## ordered Hf0.5Zr0.5O2 (Pc, monoclinic), Y–La defect pair (Y_Hf–La_Zr), polar orthorhombic phase, Hf and Zr in alternate (001) planes, charge 0, atom: Y with 7 O at 2.20 to 2.34 Å, part of the defect
r²SCAN ΔSCF results
remark: such values missed their lab check, which had only other elements
core-level Y 3d binding-energy shift (relative to Y on Hf's site at charge -1): 0.20 eV
initial-state part of the Y 3d shift (relative to Y on Hf's site at charge -1): 0.20 eV
final-state (screening) part of the Y 3d shift (relative to Y on Hf's site at charge -1): 0.00 eV

## monoclinic HfO2, Cu–Y defect pair (Cu_i–Y_Hf), charge +2, atom: Y with 7 O at 2.16 to 2.34 Å, part of the defect
HSE06 ΔSCF on r²SCAN geometries results
remark: such values missed their lab check, which had only other elements
core-level Y 3d binding-energy shift (relative to Y on Hf's site at charge -1): 0.93 eV